[r2SCAN+SOC] (110) F₃InTl surface [#12], 16.7 Å film: calculated band gap = 2.65 eV
[HISS] BaI₄ [#2]: calculated band gap = 2.55 eV
[HSE06] BiSc₂Se [#12]: calculated band gap = 0.00 eV
[evGW0@r2SCAN] CdCl₄S₂Sn₂Zn [#12]: calculated band gap = 3.83 eV